DFT results

At the r2SCAN+rVV10 level, Mg6FeS6O2 [I4/mmm] shows a net magnetic moment μ of 0.13 Bohr magnetons per atom. According to r2SCAN+SOC, LaFe2Ge [P63/mmc] has a net magnetic moment μ of 1.09 Bohr magnetons per atom. At the SCAN+rVV10 level, Co2Pd7 [P-31m] shows a net magnetic moment μ of 0.72 Bohr magnetons per atom. According to TM, CuCrTe2 [R-3m] (under 2 GPa pressure) has a net magnetic moment μ of 0.75 Bohr magnetons per atom. At the optPBE-vdW level, Hf2Mn3Fe [R-3m] shows a net magnetic moment μ of 0.64 Bohr magnetons per atom. According to SCAN+rVV10, MnPd2In [Fm-3m] has a net magnetic moment μ of 1.09 Bohr magnetons per atom. At the WC level, CdNi5 [P-62m] shows a net magnetic moment μ of 0.36 Bohr magnetons per atom. According to DFT (r2SCAN), ZrCoPtAl [F-43m] has a net magnetic moment μ of 0.49 Bohr magnetons per atom.